{"compound": "HfZrC", "space_group": "Pmn21", "system": "on the lattice of HfTiC", "method": "r2SCAN+SOC", "density of states within about 0.2 eV of the Fermi level [states/eV per atom]": 0.578}
{"compound": "SSeTe4Zn6", "space_group": "P3m1", "method": "PBEsol", "lowest optical phonon at the zone centre (negative if imaginary) [cm⁻¹]": 27.01, "mean lattice thermal conductivity at 300 K [W/(m K)]": 7.182, "lattice thermal conductivity across the c axis at 300 K [W/(m K)]": 7.862, "mean lattice thermal conductivity at 300 K with a single isotope of each element [W/(m K)]": 7.389}